## Sr10N5Br4Cl (R-3m, rhombohedral)
r2SCAN shifted to the HSE06 gap results
ordinary refractive index at 589 nm: 2.19
refractive index n in the crystallographic c direction at λ = 589 nm: 2.21

## Sr2CoO4 (P21/c, monoclinic)
r2SCAN+U shifted to the HSE06 gap results
refractive index n for 589 nm light polarised at 3° to the c axis: 2.08
refractive index at 589 nm nearly normal to the bc plane: 2.16
589 nm refractive index along an indicatrix axis inclined at 10° to b: 2.17

## CeCr(AsO4)2 (P-3)
r2SCAN+U shifted to the HSE06 gap results
ordinary refractive index at 589 nm: 1.84
refractive index n in the crystallographic c direction at λ = 589 nm: 1.85

## C13H14N2O4 (P21)
r2SCAN+rVV10 shifted to the HSE06 gap results
refractive index n for 589 nm light polarised at 15° to the c axis: 1.57
refractive index at 589 nm for light polarized at 28° to a: 1.83
b-axis refractive index at 589 nm: 1.93

## CsMnI3 (P63/mmc, hexagonal)
r2SCAN+U+rVV10 shifted to the HSE06 gap results
ordinary refractive index at 589 nm: 2.07
refractive index n in the crystallographic c direction at λ = 589 nm: 2.08

## CrSeCl (P3m1, trigonal)
r2SCAN+rVV10 shifted to the HSE06 gap results
ordinary refractive index at 589 nm: 2.79
refractive index n in the crystallographic c direction at λ = 589 nm: 2.43

## LaBN2 (P-1, triclinic)
r2SCAN shifted to the HSE06 gap results
589 nm refractive index along an indicatrix axis inclined at 31° to b: 2.39
refractive index n for 589 nm light polarised at 13° to the c axis: 2.56
refractive index at 589 nm for light polarized at 54° to a: 2.57

## K3Ir(CN)6 (Pbcn, orthorhombic)
r2SCAN shifted to the HSE06 gap results
refractive index at 589 nm for light polarized along a: 1.66
b-axis refractive index at 589 nm: 1.68
refractive index n in the crystallographic c direction at λ = 589 nm: 1.67